Computed values

formula & space group & case & method & remark & formation energy [eV] \\
\hline
AlF$_{7}$MgNa$_{2}$ & Imma & neutral missing F atom ($\mathrm{v_{F}}$) (next to 1 Al and 1 Mg), pure-element reservoirs, 44-atom supercell & SevenNet-l3i5 (machine-learned potential) & - & 5.5 \\
Al$_{6}$AuBa & P4/mmm & neutral native Al interstitial ($\mathrm{Al_{i}}$), pure-element reservoirs, 32-atom supercell & r²SCAN+SOC & - & 1.4 \\
Cl$_{3}$IPdRb$_{2}$ & Amm2 & neutral missing Rb atom ($\mathrm{v_{Rb}}$), pure-element reservoirs, 28-atom supercell & MACE-MPA-0 (machine-learned potential) & - & 3.5 \\
Cd$_{3}$STe$_{5}$Zn$_{3}$ & P1 & neutral Zn on the Cd site ($\mathrm{Zn_{Cd}}$) (site 1 of 3), pure-element reservoirs, 24-atom supercell & hybrid DFT (HSE06) & doubtful: it includes the strain energy of another functional's geometry & -0.1 \\
Zr4N & Pm-3m & neutral N vacancy, 40-atom cell, N-rich & PET-MAD-S 1.6 (machine-learned potential) & - & 4.5 \\
Al$_{2}$GaN$_{4}$Y & Pm & neutral missing N atom ($\mathrm{v_{N}}$) (next to 1 Al, 2 Ga and 1 Y), pure-element reservoirs, 32-atom supercell & r²SCAN+D3(BJ)-ATM & - & 3.3 \\
VNi6In & P4/mmm & neutral N interstitial, 32-atom cell, from the pure elements & MS-PBEl & doubtful: it includes the strain energy of another functional's geometry & 1.0 \\
PtCo7Si3Ge & Pm & neutral Si vacancy (site 2 of 3), 24-atom cell, from the pure elements & DFT (PBEsol) & - & 3.5 \\